DFT results

HISS predicts that an O vacancy near the interface of amorphous Al2O3 on monolayer WSe2 (4.8 Å into the amorphous Al2O3 from interface 1, at a site bonded to 3 Al) (remark: one site in one model; shallow levels aren't counted; includes a wider rearrangement of the stack; a lower structure may be missing) has a stable charge with the Fermi level at the VBM of monolayer WSe2 of 2 e and a stable charge with the Fermi level at the CBM of monolayer WSe2 of 0.00 e.